First-principles data

At the r²SCAN+rVV10 with HSE06 band edges level, the 2D heterostructure Bi2Te2Se/In2Se3-oct (remark: this method failed a lab check: barrier for holes) shows a VBO (In2Se3-oct − Bi2Te2Se) of -1.05 eV.